Relaxed structures from a DFT study of Zn substituting for Ti at the (113) twin boundary in C54 TiSi2

They can include metastable forms and reference structures, such as a clean host or a free molecule. Learned potentials proposed many of the starting structures, and made any amorphous part.

A slab (Si96Ti47Zn), relaxed in r2SCAN with the first 20 atoms held:
144
Lattice="9.5151 0 0 3.6002 7.5218 0 0 0 40.75" pbc="T T F"
Si 5.832 3.123 18.405
Si 10.589 3.123 18.405
Si 4.633 6.003 18.535
Si 9.391 6.003 18.535
Ti 3.577 1.875 18.972
Ti 8.335 1.875 18.972
Si 1.158 0.936 19.682
Si 5.915 0.936 19.682
Ti 2.395 4.929 19.682
Ti 7.152 4.929 19.682
Si 4.847 6.037 20.796
Si 9.605 6.037 20.796
Si 2.337 2.722 20.983
Si 7.095 2.722 20.983
Si 7.171 7.128 21.169
Si 11.928 7.128 21.169
Ti 4.743 3.61 21.492
Ti 9.501 3.61 21.492
Ti 1.103 0.764 22.145
Ti 5.861 0.764 22.145
Si 3.619 1.436 6.5
Si 8.379 1.436 6.5
Si 5.986 4.773 6.722
Si 10.744 4.773 6.723
Si 1.206 0.367 7.07
Si 5.963 0.367 7.07
Ti 3.625 3.851 7.303
Ti 8.383 3.851 7.303
Si 5.994 2.651 7.944
Si 10.751 2.651 7.944
Ti 7.216 6.763 7.853
Ti 11.973 6.763 7.853
Si 4.798 5.71 8.592
Si 9.555 5.71 8.592
Si 3.582 1.588 8.893
Si 8.339 1.588 8.893
Si 2.404 4.486 9.41
Si 7.162 4.486 9.41
Ti 1.212 0.485 9.661
Ti 5.97 0.485 9.661
Ti 4.811 3.351 10.214
Ti 9.569 3.351 10.213
Si 7.216 6.819 10.403
Si 11.973 6.819 10.403
Si 2.437 2.228 11.026
Si 7.195 2.228 11.026
Si 4.76 5.722 11.156
Si 9.518 5.722 11.156
Si 4.736 1.111 11.779
Si 9.493 1.111 11.779
Ti 2.406 4.582 11.959
Ti 7.164 4.582 11.959
Ti 5.987 7.486 12.543
Ti 10.745 7.486 12.543
Si 4.802 3.427 12.765
Si 9.56 3.427 12.765
Si 3.64 6.333 13.337
Si 8.398 6.333 13.337
Si 2.361 2.323 13.533
Si 7.118 2.323 13.533
Si 5.945 5.222 14.09
Si 10.703 5.222 14.09
Ti 4.767 1.168 14.316
Ti 9.525 1.168 14.316
Ti 3.588 4.081 14.92
Ti 8.345 4.081 14.92
Si 2.417 0.013 15.095
Si 7.175 0.013 15.095
Si 5.989 2.917 15.717
Si 10.746 2.917 15.717
Si 3.559 6.45 15.858
Si 8.316 6.45 15.858
Si 3.534 1.815 16.439
Si 8.292 1.815 16.439
Ti 5.987 5.264 16.627
Ti 10.744 5.264 16.627
Ti 1.187 0.714 17.243
Ti 5.945 0.714 17.243
Si 3.605 4.074 17.487
Si 8.362 4.074 17.487
Si 7.144 7.067 18.029
Si 11.901 7.066 18.028
Si 2.359 4.874 22.314
Si 7.116 4.874 22.313
Si 3.531 1.903 22.948
Si 8.289 1.902 22.945
Si 4.797 5.927 23.192
Si 9.555 5.929 23.192
Si 5.936 3.079 23.691
Si 10.695 3.077 23.689
Ti 7.148 7.059 23.849
Ti 11.906 7.059 23.851
Ti 3.536 4.166 24.489
Ti 8.294 4.168 24.486
Si 1.134 0.722 24.682
Si 5.892 0.723 24.679
Si 5.935 5.322 25.298
Si 10.691 5.325 25.3
Si 3.588 1.814 25.458
Si 8.344 1.818 25.453
Si 3.6 6.432 26.023
Si 8.362 6.435 26.024
Ti 5.945 2.955 26.241
Ti 10.701 2.957 26.237
Ti 2.353 0.061 26.83
Ti 7.11 0.068 26.82
Si 3.539 4.114 27.03
Si 8.29 4.12 27.022
Si 4.714 1.21 27.624
Si 9.469 1.208 27.609
Si 5.959 5.222 27.776
Si 10.728 5.235 27.779
Si 2.404 2.309 28.379
Si 7.165 2.314 28.39
Ti 3.588 6.378 28.556
Ti 8.335 6.381 28.566
Ti 9.518 3.472 29.148
Ti 4.745 3.464 29.186
Si 5.958 7.506 29.397
Si 10.699 7.51 29.378
Si 2.34 4.63 29.925
Si 7.106 4.608 29.897
Si 9.529 1.095 30.114
Si 4.798 1.078 30.152
Si 4.752 5.741 30.725
Si 9.534 5.743 30.712
Ti 2.456 2.246 30.935
Ti 7.184 2.245 30.965
Ti 7.105 6.914 31.634
Ti 11.857 6.911 31.575
Si 9.583 3.442 31.674
Si 4.745 3.446 31.772
Si 1.055 0.458 32.236
Si 5.853 0.48 32.329
Si 2.455 4.449 32.348
Si 7.278 4.445 32.274
Si 3.828 1.781 33.245
Si 8.59 1.846 33.244
Ti 4.714 5.666 33.249
Ti 9.498 5.607 33.258
Zn 1.428 2.647 33.703
Ti 6.184 2.798 33.782
Si 11.841 5.801 34.22
Si 7.045 5.482 34.283

A slab (Si96Ti47Zn), relaxed in r2SCAN with the first 20 atoms held:
144
Lattice="9.5151 0 0 3.6002 7.5218 0 0 0 40.75" pbc="T T F"
Si 5.832 3.123 18.405
Si 10.589 3.123 18.405
Si 4.633 6.003 18.535
Si 9.391 6.003 18.535
Ti 3.577 1.875 18.972
Ti 8.335 1.875 18.972
Si 1.158 0.936 19.682
Si 5.915 0.936 19.682
Ti 2.395 4.929 19.682
Ti 7.152 4.929 19.682
Si 4.847 6.037 20.796
Si 9.605 6.037 20.796
Si 2.337 2.722 20.983
Si 7.095 2.722 20.983
Si 7.171 7.128 21.169
Si 11.928 7.128 21.169
Ti 4.743 3.61 21.492
Ti 9.501 3.61 21.492
Ti 1.103 0.764 22.145
Ti 5.861 0.764 22.145
Si 3.619 1.437 6.5
Si 8.38 1.437 6.5
Si 5.987 4.774 6.722
Si 10.743 4.775 6.722
Si 1.207 0.367 7.07
Si 5.964 0.369 7.07
Ti 3.626 3.853 7.303
Ti 8.383 3.853 7.303
Si 5.994 2.652 7.944
Si 10.752 2.652 7.944
Ti 7.217 6.765 7.853
Ti 11.973 6.765 7.853
Si 4.798 5.711 8.591
Si 9.556 5.71 8.593
Si 3.583 1.589 8.893
Si 8.34 1.589 8.892
Si 2.404 4.487 9.41
Si 7.162 4.487 9.41
Ti 1.212 0.486 9.661
Ti 5.97 0.486 9.661
Ti 4.811 3.352 10.213
Ti 9.569 3.352 10.214
Si 7.216 6.82 10.403
Si 11.974 6.82 10.403
Si 2.438 2.229 11.026
Si 7.195 2.229 11.026
Si 4.76 5.723 11.156
Si 9.518 5.723 11.156
Si 4.736 1.112 11.779
Si 9.494 1.112 11.779
Ti 2.406 4.582 11.959
Ti 7.164 4.583 11.959
Ti 5.988 7.486 12.543
Ti 10.745 7.486 12.543
Si 4.803 3.428 12.766
Si 9.56 3.428 12.766
Si 3.641 6.334 13.337
Si 8.398 6.334 13.337
Si 2.361 2.324 13.533
Si 7.119 2.324 13.533
Si 5.945 5.223 14.09
Si 10.703 5.223 14.09
Ti 4.767 1.169 14.316
Ti 9.525 1.169 14.316
Ti 3.588 4.081 14.92
Ti 8.346 4.081 14.92
Si 2.417 0.014 15.095
Si 7.175 0.014 15.095
Si 5.989 2.917 15.717
Si 10.747 2.917 15.717
Si 3.559 6.45 15.858
Si 8.316 6.45 15.858
Si 3.535 1.816 16.439
Si 8.292 1.815 16.439
Ti 5.987 5.264 16.627
Ti 10.744 5.264 16.627
Ti 1.187 0.714 17.244
Ti 5.945 0.714 17.243
Si 3.605 4.074 17.487
Si 8.362 4.074 17.487
Si 7.144 7.067 18.028
Si 11.901 7.067 18.029
Si 2.36 4.874 22.314
Si 7.117 4.873 22.314
Si 3.53 1.901 22.945
Si 8.289 1.903 22.945
Si 4.797 5.929 23.192
Si 9.555 5.928 23.191
Si 5.937 3.077 23.692
Si 10.694 3.079 23.69
Ti 7.149 7.059 23.851
Ti 11.907 7.06 23.85
Ti 3.537 4.168 24.49
Ti 8.293 4.167 24.491
Si 1.136 0.721 24.682
Si 5.894 0.722 24.68
Si 5.934 5.324 25.298
Si 10.693 5.322 25.292
Si 3.587 1.814 25.454
Si 8.348 1.814 25.452
Si 3.604 6.435 26.026
Si 8.365 6.433 26.025
Ti 5.945 2.957 26.239
Ti 10.703 2.956 26.238
Ti 2.356 0.063 26.828
Ti 7.114 0.067 26.82
Si 3.537 4.115 27.027
Si 8.295 4.117 27.024
Si 4.71 1.208 27.609
Si 9.467 1.208 27.615
Si 5.956 5.233 27.775
Si 10.715 5.236 27.767
Si 2.417 2.302 28.377
Si 7.173 2.293 28.388
Ti 3.58 6.376 28.57
Ti 8.347 6.376 28.576
Ti 9.523 3.459 29.147
Ti 4.76 3.462 29.158
Si 5.953 7.497 29.395
Si 10.694 7.505 29.387
Si 2.32 4.619 29.883
Si 7.132 4.577 29.855
Si 4.787 1.073 30.124
Si 9.555 1.081 30.134
Si 4.763 5.729 30.718
Si 9.559 5.708 30.706
Ti 2.412 2.241 30.941
Ti 7.184 2.215 30.972
Ti 7.082 6.905 31.643
Ti 11.887 6.88 31.575
Si 4.806 3.384 31.724
Si 9.581 3.355 31.654
Si 2.658 4.408 32.213
Si 7.121 4.431 32.22
Si 1.049 0.526 32.311
Si 5.751 0.499 32.309
Si 3.822 1.766 33.235
Ti 4.679 5.684 33.237
Si 8.611 1.846 33.258
Zn 9.382 5.606 33.319
Ti 6.213 2.714 33.733
Ti 1.438 2.829 33.716
Si 11.676 5.417 34.199
Si 7.019 5.373 34.29

A slab (Si96Ti47Zn), relaxed in r2SCAN with the first 20 atoms held:
144
Lattice="9.5151 0 0 3.6002 7.5218 0 0 0 40.75" pbc="T T F"
Si 5.832 3.123 18.405
Si 10.589 3.123 18.405
Si 4.633 6.003 18.535
Si 9.391 6.003 18.535
Ti 3.577 1.875 18.972
Ti 8.335 1.875 18.972
Si 1.158 0.936 19.682
Si 5.915 0.936 19.682
Ti 2.395 4.929 19.682
Ti 7.152 4.929 19.682
Si 4.847 6.037 20.796
Si 9.605 6.037 20.796
Si 2.337 2.722 20.983
Si 7.095 2.722 20.983
Si 7.171 7.128 21.169
Si 11.928 7.128 21.169
Ti 4.743 3.61 21.492
Ti 9.501 3.61 21.492
Ti 1.103 0.764 22.145
Ti 5.861 0.764 22.145
Si 10.508 5.004 6.458
Si 9.4 1.329 6.675
Si 4.756 6.707 6.729
Si 2.451 1.321 6.899
Si 9.37 7.205 6.868
Si 7.002 1.618 7
Zn 3.41 3.813 7.238
Ti 8.42 3.764 7.267
Si 5.886 4.157 7.443
Ti 7.095 6.649 7.836
Ti 11.912 6.718 7.829
Si 10.626 2.897 8.093
Si 9.613 5.543 8.674
Si 4.619 5.642 8.871
Si 3.703 1.442 8.979
Si 8.328 1.621 8.971
Ti 1.214 0.544 9.461
Si 7.226 4.45 9.455
Si 2.374 4.543 9.478
Ti 6 0.424 9.563
Ti 4.806 3.383 10.164
Ti 9.575 3.382 10.28
Si 7.176 6.79 10.383
Si 11.984 6.845 10.41
Si 2.431 2.222 10.996
Si 7.133 2.226 11.009
Si 9.51 5.754 11.191
Si 4.783 5.714 11.264
Si 4.75 1.095 11.739
Si 9.531 1.105 11.74
Ti 2.414 4.591 11.99
Ti 7.168 4.587 11.97
Ti 10.755 7.499 12.546
Ti 6.019 7.489 12.561
Si 4.816 3.41 12.744
Si 9.577 3.428 12.797
Si 3.623 6.348 13.367
Si 8.403 6.336 13.358
Si 2.359 2.323 13.528
Si 7.116 2.326 13.536
Si 5.946 5.225 14.098
Si 10.693 5.231 14.102
Ti 4.764 1.175 14.3
Ti 9.524 1.172 14.3
Ti 3.591 4.079 14.907
Ti 8.343 4.085 14.921
Si 2.416 0.014 15.099
Si 7.172 0.015 15.098
Si 5.992 2.911 15.726
Si 10.75 2.916 15.722
Si 3.561 6.45 15.868
Si 8.321 6.45 15.868
Si 3.54 1.814 16.437
Si 8.297 1.815 16.436
Ti 5.987 5.264 16.63
Ti 10.744 5.265 16.634
Ti 1.19 0.714 17.246
Ti 5.946 0.715 17.245
Si 3.604 4.074 17.482
Si 8.362 4.074 17.489
Si 7.141 7.067 18.034
Si 11.899 7.069 18.032
Si 2.359 4.873 22.314
Si 7.116 4.873 22.314
Si 3.53 1.903 22.947
Si 8.288 1.903 22.947
Si 4.798 5.928 23.193
Si 9.555 5.928 23.192
Si 5.938 3.076 23.69
Si 10.696 3.076 23.691
Ti 7.149 7.059 23.85
Ti 11.907 7.059 23.85
Ti 3.537 4.167 24.488
Ti 8.294 4.167 24.488
Si 1.135 0.722 24.682
Si 5.893 0.722 24.682
Si 5.936 5.322 25.295
Si 10.693 5.321 25.295
Si 3.59 1.814 25.456
Si 8.348 1.814 25.456
Si 3.602 6.434 26.025
Si 8.36 6.434 26.025
Ti 5.945 2.955 26.239
Ti 10.703 2.955 26.239
Ti 2.354 0.064 26.827
Ti 7.111 0.064 26.827
Si 3.537 4.113 27.024
Si 8.295 4.113 27.024
Si 4.709 1.211 27.621
Si 9.466 1.211 27.621
Si 5.956 5.232 27.771
Si 10.714 5.232 27.771
Si 2.409 2.306 28.388
Si 7.166 2.306 28.388
Ti 3.584 6.38 28.567
Ti 8.342 6.38 28.567
Ti 4.761 3.463 29.156
Ti 9.519 3.462 29.156
Si 5.946 7.505 29.392
Si 10.704 7.505 29.392
Si 2.343 4.604 29.874
Si 7.101 4.604 29.874
Si 4.793 1.081 30.145
Si 9.55 1.081 30.145
Si 4.757 5.742 30.723
Si 9.514 5.742 30.723
Ti 2.425 2.243 30.96
Ti 7.183 2.243 30.96
Ti 7.084 6.908 31.614
Ti 11.842 6.908 31.614
Si 4.835 3.434 31.696
Si 9.592 3.434 31.696
Si 2.54 4.46 32.24
Si 7.297 4.46 32.24
Si 1.028 0.502 32.332
Si 5.786 0.502 32.331
Si 3.873 1.883 33.248
Si 8.631 1.883 33.248
Ti 4.719 5.644 33.245
Ti 9.477 5.644 33.245
Ti 1.469 2.779 33.715
Ti 6.227 2.779 33.715
Si 7.047 5.504 34.254
Si 11.805 5.504 34.254
